Task: estimate the rev-vdW-DF2 result for HCHO* → CH₂* + O* on Ir(111) precovered with 7.8 Cl/nm² (1.03 nm² cell) (remark: the barrier may be too high, as the path starts above the reactants' lowest state; the search may have missed a lower arrangement of the layer; a lower path, on which other bonds change too, may exist).
Answer: C-O distance in the transition state (breaking bond) 2.21 Å, magnitude of the transition state's imaginary frequency (rigid slab) 338 cm-1, net Bader charge on the adsorbate in the transition state -0.65 e and zero-point correction to the forward barrier -0.09 eV